{"formula": "Fe2GeO5", "sg": "Pnnm", "case": "(110) surface", "xc": "r²SCAN", "IP [eV]": 7.0}
{"formula": "Mn2Si", "sg": "P4/nmm, No. 129", "experiment": "Mn2Si (phase not stated): density 6.2 g/cm³ (288 K)", "xc": "r²SCAN", "density [g/cc]": 5.57, "crystal binding energy relative to isolated atoms [eV per atom]": 3.98, "N(E_F) [per eV per atom]": 0.378}
{"formula": "SrCa4Si2", "sg": "Pmc21, No. 26", "xc": "r²SCAN", "cell volume per atom [Å³ per atom]": 31}
{"formula": "KMgSb", "sg": "P4/nmm, No. 129", "case": "light: 520, lifetime: 1, gap: HSE06, bands: semilocal", "xc": "AMSET (on r²SCAN's bands)", "electron mobility in the cell [cm2/V·s]": 65.7, "μ_h in the photovoltaic cell [cm2/V·s]": 23.9}
{"formula": "Ru2Cu4Si", "sg": "Ama2, No. 40", "xc": "r²SCAN", "formation energy per atom [eV per atom]": -0.1}
{"formula": "NbCO4", "sg": "P42/mnm, No. 136", "xc": "r²SCAN+rVV10", "net magnetization [Bohr magnetons per atom]": 0.0}
{"formula": "Sc2Co2Pd2CdIn", "sg": "P4mm, No. 99", "xc": "r²SCAN", "formation energy per atom [eV per atom]": -0.5}
{"formula": "Mg3WP4", "sg": "Pmn21, No. 31", "xc": "r²SCAN+rVV10", "calculated E_g [eV]": 1.2}
{"formula": "ordered Cs0.75Rb0.25Au", "sg": "P63/mmc, No. 194", "xc": "r²SCAN", "density [g/cc]": 4.55, "energy relative to competing phases [meV atom⁻¹]": 134, "crystal binding energy relative to isolated atoms [eV per atom]": 2.27}
{"formula": "Mn11W3N14", "sg": "C2", "xc": "r²SCAN", "density [g/cc]": 6.57, "energy relative to competing phases [meV atom⁻¹]": 12, "crystal binding energy relative to isolated atoms [eV per atom]": 5.11, "N(E_F) [per eV per atom]": 0.25}
{"formula": "GeAs2Se5", "sg": "C2, No. 5", "xc": "r²SCAN+rVV10", "density [g/cc]": 4.96, "energy relative to competing phases [meV atom⁻¹]": 14, "crystal binding energy relative to isolated atoms [eV per atom]": 3.15}
{"formula": "Mo2O3", "sg": "Pbca, No. 61", "case": "double counting: following, bands: r2scan, kelvin: 600", "xc": "r²SCAN+DMFT at 600 K, paramagnetic", "paramagnetic bandgap E_g calculated with DMFT [eV]": 0.0, "largest screened local moment along one axis from paramagnetic DMFT [μB]": 2.51, "maximum DMFT instantaneous local moment √⟨m_z²⟩ [μB]": 2.74}
{"formula": "Y3MnO6", "sg": "P-1, No. 2", "xc": "r²SCAN+U", "calculated min. direct gap [eV]": 2.99}
{"formula": "CaLuCo2C2", "sg": "P-4m2", "xc": "r²SCAN", "density [g/cc]": 6.50, "energy relative to competing phases [meV atom⁻¹]": 103, "crystal binding energy relative to isolated atoms [eV per atom]": 5.36, "N(E_F) [per eV per atom]": 0.52}
{"formula": "HfFeP(0 1 3)", "sg": "Pnma, No. 62", "xc": "r²SCAN", "vacuum work function [eV]": 3.9}
{"formula": "VPd6Sb", "sg": "Fm-3m, No. 225", "case": "double counting: fixed, bands: r2scan, kelvin: 600", "xc": "r²SCAN+DMFT at 600 K with a fixed double counting", "proportion of states on the magnetic ions at the poorer edge of the DMFT band gap, defined as 0 if the gap is absent or set by a broad band [%]": 0.00}
{"formula": "Co2B", "sg": "Fddd, No. 70", "xc": "r²SCAN", "formation energy per atom [eV per atom]": -0.2}
{"formula": "VO", "sg": "Pmmn, No. 59", "xc": "r²SCAN+U", "bulk modulus B [GPa]": 180}
{"formula": "YCuO2", "sg": "P4/mmm, No. 123", "xc": "the RPA on formation and cohesion (on r²SCAN's orbitals)", "E_coh (RPA) [eV per atom]": 5.33, "formation energy from exact exchange plus RPA correlation (EXX+RPA) [eV per atom]": -2.22}
{"formula": "Cr2NiIn", "sg": "F-43m, No. 216", "xc": "r²SCAN", "cell volume per atom [Å³ per atom]": 15}
{"formula": "Ho2Mn2Fe2Ge2CN", "sg": "C2/m, No. 12", "xc": "r²SCAN", "cell volume per atom [Å³ per atom]": 14}
{"formula": "ZnAl2SnAs4", "sg": "I-42m", "case": "light: sun, lifetime: 1, gap: HSE06, bands: semilocal", "xc": "a photovoltaic cell's simulation (drift-diffusion, with HSE06's gap and AMSET on r²SCAN's bands)", "power conversion efficiency (PCE) under sunlight [%]": 18.4, "V_oc under sunlight [V]": 0.86, "short-circuit photocurrent normalised to incident solar power [mA/W]": 268, "J–V curve fill factor under solar irradiation [%]": 80}
{"formula": "Pd4Te", "sg": "Fdd2, No. 43", "xc": "PBEsol+DMFT at 600 K with a fixed double counting", "proportion of states on the magnetic ions at the poorer edge of the DMFT band gap, defined as 0 if the gap is absent or set by a broad band [%]": 0.00}
{"formula": "Hg5W18O54", "sg": "P31m, No. 157", "xc": "HSE06", "formation energy per atom [eV per atom]": -1.9}